PBE0-D3(BJ)/SMD//B3LYP-D4 with no outer waters run on the aqueous equilibrium [Y(C2O4)(H2O)7]⁺ + C2O4²⁻ ⇌ [Y(C2O4)2(H2O)4]⁻ + 3 H2O, ligand, in any protonation state: oxalate (remark: the same calculation in ωB97M-V/SMD missed its lab check; the method's mean absolute error on like measurements is 10.0 log units) finished: binding constant expressed as log10 K at 25 °C = 16.1
r2SCAN-D4/SMD//B3LYP-D4 with no outer waters run on reaction [Rh(H2O)6]³⁺ + C2O4²⁻ ⇌ [Rh(C2O4)(H2O)4]⁺ + 2 H2O in aqueous solution, ligand, in any protonation state: oxalate (remark: the same calculation in ωB97M-V/SMD missed its lab check; the method's mean absolute error on like measurements is 10.1 log units) finished: binding constant expressed as log10 K at 25 °C = 30.2
PBE0-D3(BJ)/SMD//B3LYP-D4 with 12 explicit outer waters run on Au(C2H3N3)(OH)(aq) + C2H2N3⁻ = Au(C2H2N3)2⁻ + H2O, ligand, in any protonation state: 1,2,4-triazole (remark: the same calculation in ωB97M-V/SMD missed its lab check; the method's mean absolute error on like measurements is 3.3 log units) finished: binding constant expressed as log10 K at 25 °C = 13.0
ωB97M-V/SMD//B3LYP-D4 with no outer waters run on aqueous ligand exchange [Pt(H2O)4]²⁺ + Br⁻ → [PtBr(H2O)3]⁺ + H2O (remark: this method missed its lab check; the method's mean absolute error on like measurements is 9.3 log units) finished: binding constant expressed as log10 K at 25 °C = 15.7, ΔrG° at 25 °C = -89.4 kJ mol⁻¹
ωB97M-V/SMD//B3LYP-D4 with 12 explicit outer waters run on the aqueous equilibrium [Sn(H2O)5]²⁺ + I⁻ ⇌ [SnI(H2O)5]⁺ (remark: this method missed its lab check; the method's mean absolute error on like measurements is 2.5 log units) finished: binding constant expressed as log10 K at 25 °C = -4.0, ΔrG° at 25 °C = 22.7 kJ mol⁻¹
ωB97M-V/SMD//B3LYP-D4 with no outer waters run on the aqueous equilibrium [Rh(H2O)6]³⁺ + C2H3O2⁻ ⇌ [Rh(C2H3O2)(H2O)5]²⁺ + H2O, ligand, in any protonation state: acetate (remark: this method missed its lab check; the method's mean absolute error on like measurements is 9.3 log units) finished: binding constant expressed as log10 K at 25 °C = 17.4, ΔrG° at 25 °C = -99.5 kJ mol⁻¹
PBE0-D3(BJ)/SMD//B3LYP-D4 with no outer waters run on Ag(C3H4N2)(OH)(aq) + C3H3N2⁻ = Ag(C3H3N2)2⁻ + H2O, ligand, in any protonation state: imidazole (remark: the same calculation in ωB97M-V/SMD missed its lab check; the method's mean absolute error on like measurements is 10.0 log units) finished: binding constant expressed as log10 K at 25 °C = 9.2
PBE0-D3(BJ)/SMD//B3LYP-D4 with no outer waters run on [Ru(C6H5N3)(H2O)5]³⁺ + C6H5N3 ⇌ [Ru(C6H5N3)2(H2O)4]³⁺ + H2O in water, ligand, in any protonation state: benzotriazole (remark: the same calculation in ωB97M-V/SMD missed its lab check; the method's mean absolute error on like measurements is 10.0 log units) finished: binding constant expressed as log10 K at 25 °C = 8.1
ωB97M-V/SMD//B3LYP-D4 with no outer waters run on aqueous ligand exchange [Pd(H2O)4]²⁺ + I⁻ → [PdI(H2O)3]⁺ + H2O (remark: this method missed its lab check; the method's mean absolute error on like measurements is 9.3 log units) finished: binding constant expressed as log10 K at 25 °C = 14.3, ΔrG° at 25 °C = -81.4 kJ mol⁻¹
r2SCAN-D4/SMD//B3LYP-D4 with no outer waters run on complexation equilibrium [Ce(H3SiO4)(H2O)7]²⁺ + H3SiO4⁻ ⇌ [Ce(H3SiO4)2(H2O)6]⁺ + H2O in water, ligand, in any protonation state: silicate (remark: the same calculation in ωB97M-V/SMD missed its lab check; the method's mean absolute error on like measurements is 10.1 log units; Ce's f orbital was held fixed, which can move it by several kJ/mol) finished: binding constant expressed as log10 K at 25 °C = 10.1
LC-ωPBE-D3(BJ)/SMD//B3LYP-D4 with no outer waters run on C2O4²⁻ coordination to aqueous [Co(C2O4)(H2O)4]⁺ forming [Co(C2O4)2(H2O)2]⁻ with loss of 2 H2O, ligand, in any protonation state: oxalate (remark: the same calculation in ωB97M-V/SMD missed its lab check; the method's mean absolute error on like measurements is 10.4 log units) finished: binding constant expressed as log10 K at 25 °C = 23.6
r2SCAN-D4/SMD//B3LYP-D4 with 12 explicit outer waters run on the aqueous equilibrium [FeBr(H2O)5]²⁺ + Br⁻ ⇌ [FeBr2(H2O)4]⁺ + H2O (remark: the same calculation in ωB97M-V/SMD missed its lab check; the method's mean absolute error on like measurements is 2.9 log units) finished: binding constant expressed as log10 K at 25 °C = -1.6